Computed values

- MgTiZn2 (Fm-3m), (110) surface, 11.1 Å film: HSE06 hybrid DFT work function φ 4.36 eV
- SrGa2Si2(11-20) surface (P-3m1), 6.3 Å film: DFT-LDA work function φ 3.72 eV
- Cr3Mn4(001) surface (I4/mmm), 9.7 Å film: r2SCAN+rVV10 work function φ 4.27 eV
- V2Se3 (P21/m), (010) surface, 11.4 Å film: v2-sregTM work function φ 5.01 eV
- RuIrCo3(010) surface (Imm2), 7.1 Å film: HSE06 hybrid DFT (remark: doubtful) work function φ 4.41 eV
- TaW2Mo(110) surface (F-43m), 11.2 Å film: rev-vdW-DF2 work function φ 4.86 eV
- Mg5Pd4Sn (P4/mmm), (110) surface, 4.4 Å film: r2SCAN+D3(BJ)-ATM work function φ 3.97 eV
- Cd4FeOSe4 (I-4), (100) surface, 9.1 Å film: r2SCAN meta-GGA work function φ 5.03 eV
- CrRh3, thin film exposing the (100) face, about 8 Å thick, with Pt for the outermost Cr: HSE06 hybrid DFT work function φ 5.21 eV
- Pd7Cu4Ga(10-10) surface (P-3m1), 3.7 Å film: GGA-PBEsol work function φ 4.86 eV
- PtSSe, bromine replacing selenium in a sheet, 1 in 12: r2SCAN meta-GGA (remark: doubtful) work function φ 5.07 eV
- Ca3CuN2O (P4/mmm), (110) surface, 4.9 Å film: r2SCAN meta-GGA work function φ 3.24 eV
- HfZrCuSi4(001) surface (Cmcm), 3.7 Å film: HISS work function φ 4.44 eV
- NbCrN(110) surface (P4/nmm), 8.5 Å film: r2SCAN meta-GGA work function φ 3.71 eV
- HfZrSe2Te2 (Pm), 2D form, 2 layers: DFT-LDA (remark: doubtful) work function φ 5.23 eV
- WMn2Al(110) surface (Fm-3m), 4.1 Å film: r2SCAN meta-GGA (remark: doubtful) work function φ 4.92 eV